Simulation summary

Within PBEsol+D3(BJ), Ba₄H₄Se₄I₃Br (space group #8) is found to have a theoretical energy band gap of 3.38 eV.
LaCuGe₂ (space group #63) was studied in HSE06, where its DOS within ~0.2 eV of EF equals 0.198 states/eV per atom.
Within PBEsol, the (112̄0) facet of Co₅Pd₃ (space group #160) (6.5 Å thick layer) is found to have a surface energy of 2.17 J m-2.
Neutral Xe at an interstitial site (Xeᵢ) in YPd₆Sb₄ (space group #187) (33 atoms/cell) was studied in HSE06, where its DOS within ~0.4 eV of EF equals 0.306 states/eV per atom.
Within PBEsol, Sr-site La (La_Sr) (18-fold site) in Sr₃Ag₉In₂ (space group #12) (site fraction 1/6) is found to have a DOS within ~0.4 eV of EF of 0.450 states/eV per atom.
Within PET-OMat-S (machine-learned potential), Hf3ZrMo2Ge4 (space group Amm2) is found to have a transverse sound velocity vt of the polycrystalline aggregate of 3.006 km/s and a θD^el of 381.1 K.
The (112̄0) facet of MgInVCl₆ (space group #149) (12.6 Å thick layer) was studied in r2SCAN+rVV10, where its total magnetic moment per atom equals 0.22 Bohr magnetons per atom.
MgCd₂STe₂ (space group #8) was studied in PBEsol (remark: without LO-TO splitting), where its ω_max(Γ) equals 334 cm⁻¹.
Within r2SCAN, RhPt₄ (space group #87) is found to have a heat of formation of -0.01 eV atom⁻¹.
Within vdW-DF-C09, the (110) surface of RhCu4Al5 (space group P4/m) (13.9 Å film) (remark: doubtful: it includes the strain energy of another functional's geometry) is found to have a surface energy of 2.04 J m-2.
Within WC, the (11-20) surface of Pb4SnS4Te (space group R3m) (4.2 Å film) is found to have an electron affinity (EA) of 3.23 eV.
Within r2SCAN+SOC, the (0001) facet of trigonal BiF₃ (10.7 Å thick layer) is found to have an E_vac − E_VBM of 8.49 eV.
ordered In₀.₇₅Ga₀.₂₅P₀.₂₅Sb₀.₇₅ (space group #160) was studied in MACE-MPA-0 (machine-learned potential), where its B0 equals 47 GPa.
Pr₂Ag₂O₅ (space group #12) was studied in HSE06, where its largest atomic spin magnetic moment equals 1.869 μ_B.
The (100) facet of ordered Cd₀.₂Hg₀.₈Se₀.₈Te₀.₂ (space group #119) (8.8 Å thick layer) was studied in r2SCAN+D4 (remark: doubtful: it includes the strain energy of another functional's geometry), where its surface energy equals 0.27 J m-2.
Within r2SCAN, the (11-20) surface of Co4PdNi (space group P3m1) (5.1 Å film) is found to have a surface energy of 2.17 J m-2.
Cu₂NiO₃ (space group #59) was studied in MACE-MPA-0 (machine-learned potential) (remark: not the ground state), where its isotropic shear modulus μ (Hill approximation) equals 54.85 GPa, its Hill-averaged Young's modulus equals 141.1 GPa, its Poisson's ratio (Voigt–Reuss–Hill average) equals 0.286, its polycrystalline longitudinal sound velocity equals 5.363 km/s, its transverse sound velocity vt of the polycrystalline aggregate equals 2.936 km/s and its θD^el equals 449.9 K.
Within PET-MAD-S 1.6 (machine-learned potential), a neutral Y vacancy (next to 3 P and 3 S) in Y8P3S4 (space group C2/m) (30-atom cell, from the pure elements) is found to have a defect formation enthalpy ΔHf of 3.28 eV.
The (11-20) surface of Rh3NiAl6 (space group P3m1) (8.2 Å film) was studied in vdW-DF2 (remark: doubtful), where its DOS within ~0.2 eV of EF equals 0.539 states/eV per atom.
Within HSE06, Ga5AlN3Sb3 (space group Cm) is found to have a unit-cell parameter a of 6.528 Å, a unit-cell edge length b of 11.12 Å, a length of lattice vector c of 6.052 Å, a density of 5.915 g/cm^3, a mean nearest-neighbour (NN) spacing of 2.137 Å and a conventional unit-cell parameter β of 90.19 degrees.
The (100) surface of Cd5SSe4 (space group I-4m2) (8.5 Å film) was studied in HSE06, where its mean nearest-neighbour (NN) spacing equals 2.572 Å, its film thickness (nucleus to nucleus) equals 6.976 Å and its min. internuclear distance equals 2.484 Å.
Within HSE06, hexagonal WSi₂ is found to have a theoretical width of the largest electronic gap close to EF of 0.448 eV and a theoretical E_LUMO − E_HOMO of 0.448 eV. Experiment gives WSi2 (hexagonal, P6222) a band gap of 0.4 eV (film, thermal gap from intrinsic region above 800 K, metastable phase, sheet resistivity vs temperature).
Within vdW-DF, Au5Ag2Cu (space group C2/m) is found to have a DOS within ~0.4 eV of EF of 0.277 states/eV per atom.
Within r2SCAN+D3(BJ), the (010) facet of Au₂ZnAl₂ (space group #59) (8.7 Å thick layer) is found to have a DOS within ~0.2 eV of EF of 0.350 states/eV per atom.